Computed values

Pd6CuGa5 (P2/m)
functional: r2SCAN
ΔH_f: -0.53 eV per atom

MgGa (Cmcm)
functional: r2SCAN
ΔH_f: -0.17 eV per atom
lab value: MgGa (I41/a): formation enthalpy -26 kJ/mol (referred to solid Mg and solid Ga)